adatom-reconstructed clean Ge(111)-2×2, reaction SiF4(g) → SiF3* + F* (dissociative adsorption; SiF3 goes to the Ge rest atom and F to the Ge adatom) at an adatom and the nearest rest atom (bare Ge and bare Ge), 1.66 nm² slab cell
functional: r2SCAN+rVV10
remark: this method missed its lab check on barriers; a higher saddle may lie on the way
activation barrier (from the adsorbed state): 0.67 eV
transition-state energy (relative to the separated reactants): 0.41 eV
reverse barrier: 0.46 eV
overall barrier (largest rise from any state to a later one): 0.67 eV

tungsten disilicide (I4/mmm), Zr diffusion via vacancies, substitutional on the W site, paired with V_W
functional: DFT-r2SCAN
Bader charge of Zr (in the lowest state): 1.18 e
magnetic moment of Zr (in the lowest state): 0 μB
relaxation volume (in the lowest state): 4.8 Å³
shortest Zr-Si distance (in the lowest state): 2.64 Å
shortest Zr-W distance (in the lowest state): 3.22 Å

CoCp2 adsorbed on amorphous HfO2 with 6.7 F per nm², coverage 0.84 per nm², intact
functional: ωB97M-V//r2SCAN+rVV10
remark: not checked against measurements; one small patch, and a learned potential made the glass; the surface is metastable, as it has a lower form
adsorption energy (negative if bound): -1.20 eV

3C-gallium phosphide, Rh-for-Ga substitution (RhGa), M_tot = 2 μ_B at q = 0, M_tot = 3 μ_B at q = -1, metastable state at q = 0
functional: HISS
remark: such barriers missed their lab check, and real ones can be far lower
classical capture barrier from the configuration-coordinate curves (electron capture at charge 0): 2.38 eV
Marcus capture barrier (electron capture at charge 0): 2.21 eV
Marcus capture barrier (hole capture at charge -1): 0.62 eV

SiH3SiHSiH3–H bond-breaking step Si3H8* → SiH3SiHSiH3* + H* on Si-terminated NbSi2(10-12) with 7.8 CH3 nm⁻² preadsorbed, simulation cell of 1.53 nm² in the surface plane
functional: harmonic transition-state theory on rev-vdW-DF2
remark: this method missed its lab check on clean surfaces' barriers; the barrier may be too high, as the path starts above the reactants' lowest state; the surface itself rearranges; the layer rearranges into a higher form than its reference, and a lower one may exist; may include a further rebuilding of the surface
log10 of the reaction probability per collision from the gas (300 °C, if the layer doesn't block it): -15.4

baddeleyite (zirconia), defect pair of a Nb-for-Zr substitution and a La-for-Zr substitution (NbZr–LaZr), charge 0, atom: Nb with 7 O at 1.88 to 2.26 Å, part of the defect
functional: PBEsol ΔSCF on r2SCAN geometries
remark: such values missed their lab check, which had only other elements
core-level Nb 3d binding-energy shift (relative to Nb on Zr's site at charge +1): -0.28 eV

a single Ni adatom at a close-packed step of Nb(110)
functional: transition-state theory on r2SCAN+rVV10 with PBEsol's prefactor
remark: this method missed its lab check on barriers; the slab's magnetism may be an artefact; the prefactor is assumed, and may be tenfold off
rate per path of descending the step by exchange (25 °C): 220000 s⁻¹
rate per path of descending the step by exchange (100 °C): 5.3e+06 s⁻¹
rate per path of descending the step by exchange (250 °C): 2e+08 s⁻¹
rate per path of descending the step by exchange (400 °C): 1.5e+09 s⁻¹

amorphous Ga2O3, one triplet O2 molecule, at one cell's lowest site, centred 2.13 Å from the nearest atom of the undisturbed glass, closest contact O to O 2.50 Å, at rest
functional: r2SCAN+rVV10
remark: a learned potential made the glass; bonds of the glass change; the search can miss sites where the gas takes an electron or reacts
Bader charge of the molecule: -0.09 e
share of the free molecule's spin that stays on it: 0.96
bond length in the molecule: 1.225 Å
largest displacement of an atom of the glass: 0.48 Å
strain energy of the glass: 0.31 eV
strain energy that stays once the gas is removed: 0.04 eV

amorphous InGaZnO4 of low density (5.53 g/cm³), O atom (bonded to 1 Ga and 2 Zn; to 1 In, 1 Ga and 2 Zn without the defect; 2.76 Å from the defect) at an O vacancy with one H 2.7 Å away (charge -1; as H on metal; the missing O was bonded to 1 Ga and 2 Zn; the metals nearest to the vacant site are Ga at 1.4 Å, Zn at 1.8 Å, Ga at 2.9 Å, Zn at 3.4 Å and Ga at 3.7 Å)
functional: DFT-r2SCAN
remark: not checked against measurements; a learned potential made the glass; metals trap two of the electrons, and in HSE06 such forms are almost never as stable as charge +1; without the cell's charged background, about 0.2 eV higher per unit of positive charge; with the core hole its sign may differ
initial-state O 1s binding-energy shift (relative to its element's mean in the defect-free film): -0.29 eV
initial-state O 1s binding-energy shift (relative to the same atom without the defect): -0.27 eV

fluorinated Al2O3(1-102) (α phase) with 8.2 terminal and 8.2 bridging F atoms/nm², recoil ejection of AlF from the surface, 21.16 eV recoil along the outward surface normal applied to AlF as a unit, bridging ligands included, 5 Al-O and 2 F-Al surface bonds, Al 3.19 Å beneath the topmost atom, 1.22 nm² supercell, T = 0 K, single MD trajectory, fragment taken as the kicked atoms with any ligands carried along, less any that detached
functional: r2SCAN molecular dynamics
kinetic energy of the departing fragment along the normal (at 59.94 fs): 4.13 eV
kinetic energy of the departing fragment along the normal (at 72.04 fs): 2.97 eV
kinetic energy of the departing fragment along the normal (at 87.09 fs): 2.47 eV
kinetic energy of the departing fragment along the normal (at 105.87 fs): 1.47 eV
kinetic energy of the departing fragment along the normal (at 122.83 fs): 2.03 eV
kinetic energy of the departing fragment along the normal (at 140.15 fs): 1.14 eV

otherwise clean silicon(001) with the 2×1 reconstruction, reaction SnCl3* → SnCl2* + Cl* (decomposition of an adsorbed fragment; the group's Cl moves to a surface Si atom that is three or more bonds from its site, and its Sn atom bonds to a surface Si atom that is three or more bonds from its site) at neighbouring atoms of two dimers in one row (Si-SnCl3 and Si-Cl), periodic cell with a 2.36 nm² cross section
functional: HSE06-D3(BJ)//r2SCAN+rVV10
remark: its electronic state is in doubt; its k-points omit Γ, so the gap may be too wide; the surface rearranged as it relaxed
computed gap of the thin slab with its surface states (at the transition state): 0.40 eV

fluorinated bixbyite Y2O3(111), with 3.1 bridging F per nm², O atom (in ClMoO2; bonded to Mo) of reacted MoO2Cl2 (split into ClMoO2 (on O and Y) and Cl (on Y)), coverage 0.52 per nm²
functional: HSE06 ΔSCF on r2SCAN+rVV10 geometries
remark: its lab check passed, but had no case like this; other products may be lower; less sure, as electrons probably drifted into a level that the hole pulls down
core-level O 1s binding energy (from the vacuum level of the adsorbate-free surface, calibrated to one measured line): 536.43 eV
core-level O 1s binding-energy shift (relative to the substrate's own line): 2.51 eV

ruthenium (P6_3/mmc), Si_Ru + H_i defect complex, supercell of 96 sites, pair distance 3.55 Å, 2 shared host neighbours, H with 6 neighbouring Ru
functional: DFT-r2SCAN
change in the relaxation volume on pairing: -0.1 Å³
largest displacement of a host atom: 0.04 Å
Bader charge of Si: 0.35 e
shortest Si-Ru distance: 2.63 Å
displacement of Si off the lattice site: 0.01 Å
Bader charge of H: -0.20 e

NiAl (Pm-3m), randomly placed Mg atoms on Al sites, 11.8 per 100 lattice sites, or 24% of the Al sites
functional: LDA on PBEsol geometries
density of states at the Fermi level: 0.46 states/(eV atom)

first intermediate in the aqueous cleavage of the Si-N bond of Si(NH2)2(OH)-N(SiH3)2 (a cluster model of silicon nitride) by HO2⁻ (keeping its O-O bond), 3 further explicit waters, etchant at 1 mol/L, associative path; at this point: adduct
functional: ωB97M-V/SMD//B3LYP-D4
Si-N Wiberg bond order (bond to the leaving group): 0.67
intrinsic atomic orbital charge on the central Si: 1.72 e
intrinsic atomic orbital charge on the leaving N: -1.33 e

hydroxylated wurtzite ZnO(10-10) with 3.0 singly coordinated (terminal) OH, 3.0 bridging OH and 3.0 H2O per nm², reaction O-H* + InMe3 → O-InMe2* + CH4 (first ligand exchange), 1.34 nm² slab cell
functional: transition-state theory on HSE06-D3(BJ)//r2SCAN+rVV10
remark: r2SCAN+rVV10 missed its lab check on barriers
log10 of the rate of crossing the barrier in s⁻¹ (from the gas at 1 Torr, per free site, 200 °C): 3.9
log10 of the rate of crossing the barrier in s⁻¹ (from the gas at 1 Torr, per free site, 300 °C): 3.2
log10 of the rate of crossing the barrier in s⁻¹ (from the gas at 1 Torr, per free site, 400 °C): 2.8

the gas-phase ion-pair formation e⁻ + La(SiMe3)Cl2 → LaCl2⁻ + SiMe3⁺ + e⁻
functional: PBE0-D3(BJ)//ωB97X-D3(BJ)
remark: not checked against measurements
thermochemical threshold energy at 0 K: 7.37 eV

osmium (P6_3/mmc), Na diffusion via vacancies, substitutional on the Os site, paired with V_Os
functional: optB86b-vdW on r2SCAN geometries
remark: not checked against measurements
migration barrier (within the (001) plane): 2.93 eV
upper bound on the migration barrier (in all three dimensions): 3.04 eV
top of the highest hop in which the guest moves (above the lowest guest-vacancy pair): 0.70 eV
solute-vacancy binding energy (positive if they attract): 0.44 eV

clean cubic TaN(100) in a distorted geometry, C atom (bonded to H and 2 C, and to Ta of the surface; C-C 1.52 Å, C-surface Ta 2.27 Å) of intact adsorbed Ru(EtCp)2, surface coverage 0.65 nm⁻²
functional: r2SCAN ΔSCF on r2SCAN+rVV10 geometries
remark: its lab check passed, but had no case like this; the thin slab distorts; the surface is metastable, as it has a lower form; a lower magnetic state wasn't used; partly dissociated, with a bond stretched by over 18%; the slab is probably too thin, so it may be 0.4 eV off; a bond of the surface opens
core-level C 1s binding energy (from the Fermi level, calibrated to one measured line): 283.70 eV

4H-silicon carbide, Al-for-C substitution (AlC), C(h) site, total magnetization 2 μ_B (q = +1) and 1 μ_B (q = 0)
functional: HISS
remark: the same atoms are lower as another defect; the spin is unsure; such values missed their lab check
emission width at 0 K (hole capture at charge 0): 0.41 eV

gas-phase dissociative electron attachment e⁻ + YCl2(NHtBu) → YCl2⁻ + NHtBu
functional: r2SCAN-D4//ωB97X-D3(BJ)
remark: not checked against measurements
thermochemical threshold energy at 0 K: 2.75 eV

MgO (Fm-3m), Nb on Mg's site, net spin 2 μB at charge +1 and 3 μB at charge 0
functional: r2SCAN + one-dimensional multiphonon theory with HSE06 coupling
remark: the carrier changes its orbital on the way; other routes probably dominate; such values missed their lab check badly, and real capture can be far faster
direct multiphonon capture cross-section at 300 K (electron capture at charge +1): 2e-20 cm²

clean InP(111)A-(2×2) surface, reaction Si2H6(g) → SiH3* + SiH3* (dissociative adsorption; SiH3 goes to the In atom and SiH3 to the P atom) at two bonded surface atoms (bare In and bare P), 1.80 nm² slab cell
functional: HSE06-D3(BJ)//r2SCAN+rVV10
remark: r2SCAN+rVV10 missed its lab check on barriers
activation barrier (from the adsorbed state): 1.31 eV
transition-state energy (relative to the separated reactants): 0.74 eV
reverse barrier: 1.49 eV
overall barrier (largest rise from any state to a later one): 1.31 eV

zinc-blende CdTe (F-43m), Sb on Te's site
functional: DD-RSH-CAM
remark: a lower state may be missing; this method missed its lab check on levels
emission width at 300 K (electron capture at charge 0): 0.29 eV

CF4 adsorbed on NH2/NH3-terminated GaN(0001), 3 NH2 and 1 NH3 per 4 top Ga atoms, undissociated, 0.95 molecules/nm²
functional: r2SCAN+rVV10
remark: the slab has an unscreened polarization field
shortest nonbonded distance from adsorbate F to surface H: 2.65 Å
largest change in C-F bond length on adsorption: 0.001 Å

Ta(110) (clean surface), surface Ta atom (bonded to 10 Ta, and to 2 C and Mo of the adsorbate; level with the adsorbate-free surface's top heavy atom) beside the adsorbed product of the step Mo(CO)6 → Mo(CO)5* + CO*, surface coverage 0.81 nm⁻²
functional: RPBE ΔSCF on r2SCAN+rVV10 geometries
remark: its lab check passed, but had no case like this; the product may have lower forms
core-level Ta 4f7/2 binding energy (from the Fermi level, calibrated to one measured line): 22.04 eV
core-level Ta 4f7/2 binding-energy shift (relative to the substrate's own line): 0.48 eV

CH3CCH2(ads) → CH3CCH(ads) + H(ads) on C54-TiSi2(131) (Si/Ti termination, a < b < c)
functional: RPBE//rev-vdW-DF2
activation barrier from the adsorbed reactant: 0.24 eV

As_Ga defect in a free-standing GaSe monolayer
functional: r2SCAN+rVV10 + spin-orbit coupling
remark: an unsure charge correction; such values missed their lab check
transition level above valence band (-1/-2): 2.57 eV
transition level below conduction band (-1/-2): 0.00 eV
transition level relative to the vacuum level (-1/-2): -3.49 eV

single Sb adatom on α-cristobalite SiO2(101) with 2.4 OSiMe3 and 2.4 OH per nm², no chemical reaction with the support
functional: HSE06+D3(BJ)//r2SCAN+rVV10
remark: the same calculation in r2SCAN+rVV10 missed its lab check; an atom lies within the surface
binding energy against the free atom (positive if bound): 0.38 eV

amorphous Ga-Zn oxide (Ga:Zn = 1:2), Ga atom (bonded to 4 O at 1.84 to 1.87 Å), defect-free, quenched sample 4
functional: HSE06 on r2SCAN geometries
remark: such values missed their lab check; a learned potential made the glass
quadrupole coupling C_Q of ⁷¹Ga: 10.3 MHz

uncoated RuO2(110) substrate, ordered monolayer of the phosphonic acid C4H11O3P (R-PO(OH)2 → RPO3H* + H*, R = butyl, H* on a surface anion), molecules packed at 2.55 per nm², 1 to a cell
functional: rev-vdW-DF2
remark: not checked against measurements; r2SCAN+rVV10's magnetism here may be an artefact
work function of the uncoated surface: 5.68 eV

B-niobium pentoxide (C2/c), Zn-for-Nb substitution (ZnNb)
functional: DFT-HSE06
remark: the host's gap is unsure
transition level above valence band (0/-3): 1.64 eV
transition level below conduction band (0/-3): 2.44 eV